DFT results

a-Al₀.₉Si₀.₁O₁.₅₅ on Si
functional: dielectric-dependent PBE0
remark: a learned potential made the glass; this method failed its lab check
computed insulator gap: 7.501 eV

bilayer with GeBi₂Te₄ on top of PtS₂
functional: r2SCAN+rVV10
binding energy: 14.85 meV/Å²
spacing: 3.441 Å
interface dipole: -0.173 eV

InP(110)/AlInAs₂(100) [zincblende (110)] interface, coincidence cell 3
functional: r2SCAN+rVV10
work of separation: 1.03 J/m²
shortest distance across: 2.35 Å
interface dipole: -0.09 eV

MgSTe (56.25% Te)–CdMgSe (81.25% Cd) heterointerface, coherently strained to (001)-oriented ZnTe
functional: HSE06 + SOC
electron barrier from the first layer into the second: -1.312 eV
hole barrier from the first layer into the second: 0.172 eV
computed first layer's gap: 2.880 eV
computed second layer's gap: 1.740 eV

In₀.₈₁₂₅Al₀.₁₂₅Ga₀.₀₆₂₅As–InAs heterointerface, coherently strained to (001)-oriented InAs
functional: HSE06 + SOC
electron barrier from the first layer into the second: -0.158 eV
hole barrier from the first layer into the second: -0.014 eV
computed first layer's gap: 0.472 eV
computed second layer's gap: 0.300 eV

BiYO₃–BaSnO₃ heterointerface, coherently strained to (001)-oriented BaSnO₃
functional: a dielectric-dependent hybrid + SOC
hole barrier from the first layer into the second: 1.384 eV
computed first layer's gap: 3.602 eV
computed second layer's gap: 3.031 eV

Sc₃InN(100)/SiB₃(100) interface
functional: r2SCAN+rVV10
remark: this method failed a lab check: work of separation
work of separation: 3.36 J/m²

NbB/c-BN(001) Schottky contact
functional: r²SCAN
interface energy: 4.47 J/m²

In(101) on fluorite-structured CeO₂(111)
functional: r2SCAN+rVV10
spacing: 2.37 Å

Rh(111) on TiSi₂(111) (C49 type)
functional: r2SCAN+rVV10
spacing: 1.69 Å

R-3m SrSn2As2(0001) on Pmmn Cu3Sn(021)
functional: r2SCAN+rVV10
work of separation: 0.78 J/m²
shortest distance across: 2.52 Å
contact potential: -0.77 eV

Fe(110) on β-NaFeO2-structured LiGaO₂(010)
functional: r2SCAN+rVV10
remark: this method failed a lab check: a work of adhesion's change between two substrates
work of separation: 1.89 J/m²
work of adhesion (at most twice the metal's surface energy): 1.89 J/m²
contact angle: 110 degrees